First-principles data

compound  case  theory  shortest bond of Ce (at its best place at the wall) [Å]  Bader charge of Ce (at its best place at the wall) [e]  shortest bond of Ce (in its preferred domain) [Å]  Bader charge of Ce (in its preferred domain) [e]
Ce in place of Hf at the 180° domain wall on (010) in polar orthorhombic (Pca21) HfO2  with the tetragonal pattern kept and the polar layers in register, charge 0, defect at (0, 0, 0) of the non-polar parent's cell, one defect per 53 Å² of wall  r2SCAN+rVV10  2.13  2.42  2.12  2.41